crystal; case; functional; remark; result
Lu-doped wurtzite AlN with Lu on 33.3% of cation sites; (0001) thin film, -1% epitaxial strain, one Al32Lu16N48 SQS supercell, lowest unconstrained path found for ferroelectric switching of 48 f.u.; HSE06 on r2SCAN+rVV10 geometries; -; theoretical band gap (at the transition state) 3.9 eV
polar o-Hf0.5Zr0.5O2 with 6.25% of the cations replaced by La and 1.56% of the O sites left vacant as compensation; (001)-oriented film at 0% biaxial strain, single Hf15Zr15La2O63 special quasirandom structure; HSE06 on r2SCAN+rVV10 geometries; not checked against measurements; theoretical band gap (counting any defect levels) 5.0 eV
anatase TiO2 with 4 Sn for Ti in 8 formula units; one quasi-random cell, stress-free, space group P2221; r2SCAN+rVV10; not checked against measurements; theoretical band gap 2.7 eV
monoclinic (P21/c) HfO2 with Sc on 6.25% of the cation sites and compensating vacancies on 1.56% of the O sites; clamped to the polar phase's (111) plane at +1% biaxial strain, in its own lowest orientation, one quasi-random Hf30Sc2O63 cell; HSE06 on r2SCAN+rVV10 geometries; not checked against measurements; theoretical band gap (counting any defect levels) 5.2 eV
Be-alloyed rock-salt MgO containing 1 Be in place of Mg per 16 formula units; (001)-oriented film under -2% biaxial strain, space group Cm; LDA; not checked against measurements; theoretical band gap 5.2 eV
polar orthorhombic (space group No. 29) ZrO2 co-substituted with Ga (3.12% of cation sites) and Sc (3.12% of cation sites) plus compensating O-site vacancies (1.56% of O sites); fully relaxed, single Zr30GaScO63 SQS; r2SCAN; not checked against measurements; theoretical band gap (counting any defect levels) 4.0 eV
Dy-doped wurtzite AlN with Dy on 33.3% of cation sites; fully relaxed, single Al32Dy16N48 SQS; HSE06; "this method missed its lab check; 4f levels left out"; theoretical band gap (counting any defect levels) 3.9 eV
P42/nmc-phase Hf0.5Zr0.5O2 whose cation sites are 6.25% Gd and whose O sites are 1.56% vacant, the vacancies compensating the dopant; film constrained in plane to the (111) net of the polar phase, biaxially strained by +3%, own lowest-energy orientation, alloy modeled by one Hf15Zr15Gd2O63 SQS; HSE06 on r2SCAN+rVV10 geometries; "not checked against measurements; the tetragonal cell is distorted, and is tetragonal only on average; 4f levels left out"; theoretical band gap (counting any defect levels) 5.5 eV